Computed values

near-interface Si dangling bond (back bonds: 2 N, 1 O) in Si₄O₅N₂ on Si(001), 1.9 Å into the amorphous Si4O5N2 from interface 1, total charge 0, reaction: Si• + H2O → Si-OH + H
functional: HSE06 hybrid DFT
remark: one path at one site in one model; an end point may not be fully relaxed; the path dips below its start; not checked against measurements
energy of the initial state relative to the neutral dangling bond alone and H2O in the gas: -0.20 eV

a-SiO₂ (4.1 OH/nm²), reaction O-H* + HfCpCl3 → O-HfCl3* + CpH (HfCpCl3 = trichloro(cyclopentadienyl)hafnium) at a full inhibitor layer of (dimethylamino)trimethylsilane (bound by SiMe3(NMe2) + H* → SiC3H9* + C2H7N; 2.8 per nm²), 1.45 nm² periodic slab model
functional: r2SCAN+rVV10
remark: not checked against measurements; a higher saddle may lie on the way; one patch of a glass that a learned potential made; the slab has a lower form
transition-state energy (relative to the separated reactants): 2.27 eV
activation barrier (from the adsorbed state): 2.84 eV
shift of the transition-state energy by the inhibitor (inhibited less uninhibited surface, each at its best site): 2.29 eV

the reaction CH3CHCH3* → CH3CCH3* + H* on Si-terminated NiSi2(111)
functional: harmonic transition-state theory on optB88-vdW//rev-vdW-DF2
remark: the same calculation in rev-vdW-DF2 missed its lab check on barriers
log10 of the forward rate constant in s⁻¹ (200 °C): -5.1
log10 of the forward rate constant in s⁻¹ (300 °C): -2.0
log10 of the forward rate constant in s⁻¹ (400 °C): 0.2
log10 of the backward rate constant in s⁻¹ (300 °C, per site at unit coverages): 7.1

reaction acac* → CH3C(CH)O* + CH3CO* on Ir(111), acac: acetylacetonate
functional: optB88-vdW//rev-vdW-DF2
remark: the same calculation in rev-vdW-DF2 missed its lab check
activation barrier from the adsorbed reactant: 0.37 eV

bare Mo(110), C atom (bonded to 3 H and C) of intact adsorbed SiMe3(OEt), coverage 0.89 per nm²
functional: RPBE ΔSCF on r2SCAN+rVV10 geometries
remark: not checked against measurements
core-level C 1s binding-energy shift (relative to C bonded to 3 H and C in gaseous SiMe3(OEt), after adding the adsorbate-free surface's work function): -0.83 eV

gas-phase dissociation SbCl2(NMe2)⁻ → SbCl2⁻ + NMe2
functional: ωB97M-V//ωB97X-D3(BJ)
remark: not checked against measurements; a ground state's spin is unsure
dissociation energy at 0 K: 1.95 eV

OH-terminated m-HfO₂(1̄11) (terminal OH: 2.3 nm⁻², bridging OH: 2.3 nm⁻²), Si atom (bonded to 3 H and N, and to 2 O of the surface) of intact adsorbed trisilylamine, surface coverage 0.76 nm⁻²
functional: HSE06 ΔSCF on r2SCAN+rVV10 geometries
remark: its lab check passed, but had no case like this
core-level Si 2p3/2 binding energy (from the vacuum level of the adsorbate-free surface, calibrated to one measured line): 105.98 eV

disilicon dinitride oxide [Cmc2₁, orthorhombic], Clᵢ migration, path: the lowest for long-range travel along one line, charge -1
functional: DD-r2SCAN
remark: not checked against measurements
migration barrier: 0.65 eV
migration volume (positive if pressure raises the barrier): 2.0 Å³
slope of the migration barrier with tensile biaxial strain in the (001) plane: -113 meV/%
slope of the migration barrier with tensile strain under uniaxial stress along [100]: -22 meV/%

reaction Ru(cymene)(chd)* → Ru(cyclo[CH2CHCHCHCHCH])(cymene)* + H* on Ru(0001) precovered with 3.8 NH per nm², 1.59 nm² cell, chd: 1,3-cyclohexadiene, cymene: p-cymene
functional: harmonic transition-state theory on rev-vdW-DF2
remark: this method missed its lab check on clean surfaces' barriers; any barrier to entering the layer is left out; may be too fast, as any rise to the separated fragments isn't counted
log10 of the reaction probability per collision from the gas (300 °C, if the layer doesn't block it): -2.4

silicon-I, rhenium interstitial (Reᵢ), charge -1, spin 1, about Td symmetry, nucleus: Si with 4 Si at 2.36 Å, 6.08 Å from the atom with the most spin, mean of 24 alike
functional: DD-PBE0 on HSE06 geometries
remark: sensitive to the k-mesh; the isotropic part lacks core polarization
isotropic ²⁹Si hyperfine coupling a: -5.34 MHz
axial ²⁹Si hyperfine coupling b (A∥ = a + 2b): -0.31 MHz

a regular Hf-O bond near the interface of amorphous HfO2 on amorphous InGaZn4O7, 1.7 Å into the amorphous HfO2 from interface 2, total charge 0, reaction: Hf-O + H2 → Hf-H + H-O
functional: r2SCAN+rVV10
remark: one path at one site in one model; not checked against measurements
energy of the initial state relative to the neutral site alone and H2 in the gas: 1.88 eV
energy of the transition state relative to the neutral site alone and H2 in the gas: 2.19 eV
energy of the final state relative to the neutral site alone and H2 in the gas: 1.62 eV

amorphous InGaZnO4 (cooled at 270 K/ps), O atom (bonded to 2 Ga and 1 Zn; 2.74 Å from the defect) at an O vacancy holding two H (charge +2; as one H on metal and a hydroxyl; the missing O was bonded to 2 Ga and 1 Zn; nearest metals Ga at 1.8 Å, Zn at 1.9 Å, Ga at 2.4 Å, In at 2.8 Å and Zn at 3.6 Å)
functional: HSE06 on r2SCAN geometries
remark: such values missed their lab check; a learned potential made the glass; includes a lasting rearrangement of the glass
quadrupole coupling C_Q of ¹⁷O: -5.35 MHz

AlN(0001) with NH₂ on three of every four top Al atoms and NH₃ on the fourth, with adsorbed F₂, coverage 1.00 per nm², reacted: split into HF (with H from the surface, unbound) and F (on Al), 1 F-F bond opened
functional: HSE06-D3//r2SCAN+rVV10
remark: not checked against measurements; the slab has an unscreened polarization field
reactive adsorption energy from the gas (negative if exothermic): -5.37 eV

β-Si₃N₄(101̄0) surface without terminating groups, etch step SOCl2(g) → Cl (on 1 Si) + SOCl (on 1 N), with the surface's N-Si parted (SOCl2 breaking its S-Cl bond), lateral cell size: 1.32 nm²
functional: rev-vdW-DF2//r2SCAN+rVV10
remark: not checked against measurements
reaction energy (from the separated reactants to the product): -3.81 eV

gallium nitride [P6₃mc, hexagonal], V_Ga at the c-screw threading dislocation along [0001], screw dislocation, b = [0001], line parallel to b, lowest-energy core configuration found, 1 defect per 10.4 Å of dislocation length
functional: HSE06 on r2SCAN geometries
remark: the same calculation in r2SCAN missed its lab check in Si
binding energy to the dislocation (positive if they attract, Fermi level at mid-gap, charge +1 at the core and -1 in the bulk): 6.86 eV
binding energy to the dislocation (positive if they attract, charge +1): 7.88 eV
binding energy to the dislocation (positive if they attract, charge 0): 6.77 eV
binding energy to the dislocation (positive if they attract, charge -1): 6.13 eV

reaction Ti(CH3)2Cp2* → Ti(CH2)(CH3)Cp2* + H* on Si-terminated C54-TiSi2(111)
functional: harmonic transition-state theory on RPBE//rev-vdW-DF2
log10 of the backward rate constant in s⁻¹ (300 °C, per site at unit coverages): 4.6
log10 of the reaction probability per collision from the gas (300 °C): -15.3